Calculated properties

PBEsol gives MgPb₄S₅ (R3̄m, rhombohedral) a shear modulus (Hill average) of 31.61 GPa, a Young's modulus (Hill average) of 81.22 GPa, an elastic constant C11 of 97.31 GPa, an elastic constant C12 of 40.33 GPa and an elastic constant C13 of 48.55 GPa.

PET-MAD-S 1.6 (machine-learned potential) predicts that Au₂CaSi (R3̄m, rhombohedral) has a shear modulus (Hill average) of 28.81 GPa, a Young's modulus (Hill average) of 75.81 GPa, an elastic constant C11 of 136.2 GPa, an elastic constant C12 of 59.10 GPa, an elastic constant C13 of 47.98 GPa and an elastic constant C33 of 72.36 GPa.

PET-OMAD-S (machine-learned potential) gives AlAuMg₄ (I422, tetragonal) a shear modulus (Hill average) of 19.70 GPa, a Young's modulus (Hill average) of 52.90 GPa, an elastic constant C11 of 68.87 GPa, an elastic constant C12 of 52.07 GPa, an elastic constant C13 of 39.97 GPa and an elastic constant C33 of 104.4 GPa.

PET-OMat-S (machine-learned potential) predicts that Al₂Cr₃Ti (P4/mmm, tetragonal) has a shear modulus (Hill average) of 67.73 GPa, a Young's modulus (Hill average) of 164.6 GPa, an elastic constant C11 of 158.5 GPa, an elastic constant C12 of 85.46 GPa, an elastic constant C13 of 56.69 GPa and an elastic constant C33 of 155.3 GPa.

PET-MAD-S 1.6 (machine-learned potential) gives LaSn₂ (P3̄m1, trigonal) (remark: doubtful: it relaxed to a cell whose proportions differ from the given one's by over 8%) a shear modulus (Hill average) of 15.50 GPa, a Young's modulus (Hill average) of 42.81 GPa, an elastic constant C11 of 87.74 GPa, an elastic constant C12 of 58.61 GPa, an elastic constant C13 of 45.39 GPa and an elastic constant C33 of 74.15 GPa.

rigid-ion Morse (force field) gives GeMg₂O₄ (P3̄m1, trigonal) a shear modulus (Hill average) of 48.00 GPa, a Young's modulus (Hill average) of 125.5 GPa, an elastic constant C11 of 146.3 GPa, an elastic constant C12 of 79.90 GPa, an elastic constant C13 of 62.11 GPa and an elastic constant C33 of 308.1 GPa. Measurements on GeMg2O4 (spinel, Fd-3m) find a shear modulus of 110 GPa (single crystal, 298 K).

PET-MAD-S 1.6 (machine-learned potential) gives ordered Ca₂MgSb₀.₅As₀.₅Bi (Cm, monoclinic) a shear modulus (Hill average) of 24.74 GPa, a Young's modulus (Hill average) of 60.56 GPa, a Poisson's ratio (Hill average) of 0.224, a longitudinal speed of sound in a polycrystal of 3.860 km/s, a transverse speed of sound in a polycrystal of 2.302 km/s and an elastic Debye temperature of 246.1 K.

PET-OMat-S (machine-learned potential) predicts that Sr3CaRh6Zn2 (R3m) has a shear modulus (Hill average) of 34.87 GPa, a Young's modulus (Hill average) of 92.57 GPa, a highest zone-centre vibration of the computed cell of 211.7 cm⁻¹, an energy of mixing from Sr2Rh3Zn and Ca2Rh3Zn in the R-3m structure of 4.123 meV/atom, a Poisson's ratio (Hill average) of 0.327 and a longitudinal speed of sound in a polycrystal of 4.247 km/s.

MACE-MPA-0 (machine-learned potential) predicts that Hf2Nb2N3 (I4/mmm) has a shear modulus (Hill average) of 108.0 GPa, a Young's modulus (Hill average) of 284.2 GPa, an elastic constant C11 of 488.4 GPa, an elastic constant C12 of 159.4 GPa, an elastic constant C13 of 164.9 GPa and an elastic constant C33 of 376.6 GPa.

r2SCAN gives lonsdaleite (C) (P63/mmc) a shear modulus (Hill average) of 554.0 GPa, a Young's modulus (Hill average) of 1179 GPa, an elastic constant C11 of 1244 GPa, an elastic constant C12 of 94.68 GPa, an elastic constant C13 of 7.35 GPa and an elastic constant C33 of 1352 GPa. As measured, C (diamond, Fd-3m) has a shear modulus of 530 GPa and a Young's modulus of 1140 GPa.

SevenNet-l3i5 (machine-learned potential) gives BiCa₂Li₂Sb (P6̄m2, hexagonal) a shear modulus (Hill average) of 17.81 GPa, a Young's modulus (Hill average) of 45.51 GPa, an elastic constant C11 of 72.77 GPa, an elastic constant C12 of 28.19 GPa, an elastic constant C13 of 25.03 GPa and an elastic constant C33 of 33.06 GPa.

PET-OMat-S (machine-learned potential) gives AgMgSr₂ (R3m, rhombohedral) a shear modulus (Hill average) of 6.84 GPa, a Young's modulus (Hill average) of 18.15 GPa, an elastic constant C11 of 33.28 GPa, an elastic constant C12 of 16.98 GPa, an elastic constant C13 of 12.73 GPa and an elastic constant C33 of 17.20 GPa.

PET-OMat-S (machine-learned potential) predicts that ZrCuGe (P63/mmc) has a shear modulus (Hill average) of 68.30 GPa, a Young's modulus (Hill average) of 173.1 GPa, an elastic constant C11 of 252.9 GPa, an elastic constant C12 of 75.55 GPa, an elastic constant C13 of 100.8 GPa and an elastic constant C33 of 121.8 GPa.

MACE-MPA-0 (machine-learned potential) gives ordered Sr₀.₅Ca₀.₅O₂ (C2, monoclinic) a shear modulus (Hill average) of 36.27 GPa, a Young's modulus (Hill average) of 95.34 GPa, a Poisson's ratio (Hill average) of 0.314, a longitudinal speed of sound in a polycrystal of 6.019 km/s, a transverse speed of sound in a polycrystal of 3.132 km/s and an elastic Debye temperature of 429.4 K.

SevenNet-0 (machine-learned potential) predicts that ordered Zn₀.₂₅Cd₀.₇₅P₂ (P1, triclinic) has a shear modulus (Hill average) of 12.51 GPa, a Young's modulus (Hill average) of 34.37 GPa, a highest zone-centre vibration of the computed cell of 369.7 cm⁻¹, an energy of mixing from CdP2 and ZnP2 in the Pna21 structure of 4.248 meV/atom, a Poisson's ratio (Hill average) of 0.374 and a longitudinal speed of sound in a polycrystal of 3.985 km/s.

PBEsol predicts that B₂NP (P4̄m2, tetragonal) has a shear modulus (Hill average) of 214.6 GPa, a Young's modulus (Hill average) of 491.8 GPa, an elastic constant C11 of 515.3 GPa, an elastic constant C12 of 39.94 GPa and an elastic constant C13 of 118.2 GPa.

rVV10 gives GeHg₃O₄ (P1, triclinic) a shear modulus (Hill average) of 14.13 GPa, a Young's modulus (Hill average) of 37.87 GPa, a Poisson's ratio (Hill average) of 0.340, a longitudinal speed of sound in a polycrystal of 2.627 km/s and a transverse speed of sound in a polycrystal of 1.295 km/s.

PET-OMAD-S (machine-learned potential) predicts that tetragonal PSn has a shear modulus (Hill average) of 33.13 GPa, a Young's modulus (Hill average) of 83.37 GPa, an elastic constant C11 of 145.6 GPa, an elastic constant C12 of 66.49 GPa, an elastic constant C13 of 38.66 GPa and an elastic constant C33 of 46.18 GPa.

PET-MAD-S 1.6 (machine-learned potential) predicts that BiF₄Fr₂H₂K (I4/mmm, tetragonal) has a shear modulus (Hill average) of 13.66 GPa, a Young's modulus (Hill average) of 34.85 GPa, an elastic constant C11 of 50.49 GPa, an elastic constant C12 of 30.09 GPa, an elastic constant C13 of 3.44 GPa and an elastic constant C33 of 59.31 GPa.

PET-OMat-S (machine-learned potential) predicts that MgRu₄Zr (F4̄3m, cubic) has a shear modulus (Hill average) of 39.62 GPa, a Young's modulus (Hill average) of 111.3 GPa, an elastic constant C11 of 224.6 GPa, an elastic constant C12 of 179.4 GPa, an elastic constant C44 of 57.70 GPa and a Poisson's ratio (Hill average) of 0.405.

PET-OMat-S (machine-learned potential) predicts that BeZn3SeTe3 (Pmm2) has a shear modulus (Hill average) of 25.92 GPa, a Young's modulus (Hill average) of 65.87 GPa, a Poisson's ratio (Hill average) of 0.271, a longitudinal speed of sound in a polycrystal of 3.948 km/s, a transverse speed of sound in a polycrystal of 2.214 km/s and an elastic Debye temperature of 247.1 K.

PET-OMat-S (machine-learned potential) predicts that Al6ZrSn (Amm2) has a shear modulus (Hill average) of 30.05 GPa, a Young's modulus (Hill average) of 79.47 GPa, a Poisson's ratio (Hill average) of 0.322, a longitudinal speed of sound in a polycrystal of 5.244 km/s, a transverse speed of sound in a polycrystal of 2.685 km/s and an elastic Debye temperature of 338.5 K.

vdW-DF2 predicts that HfMo2O8 (P-3m1) (remark: doubtful: the cell is unstable against strain in DFT) has a shear modulus (Hill average) of 17.40 GPa, a Young's modulus (Hill average) of 44.32 GPa, an elastic constant C11 of 111.4 GPa, an elastic constant C12 of 55.31 GPa, an elastic constant C13 of 20.41 GPa and an elastic constant C33 of 17.37 GPa.

SevenNet-0 (machine-learned potential) gives CsNbRb₂S₄ (I4̄2m, tetragonal) (remark: doubtful: it relaxed to a cell whose proportions differ from the given one's by over 8%) a shear modulus (Hill average) of 4.30 GPa, a Young's modulus (Hill average) of 11.58 GPa, an elastic constant C11 of 18.01 GPa, an elastic constant C12 of 9.57 GPa, an elastic constant C13 of 10.25 GPa and an elastic constant C33 of 16.66 GPa.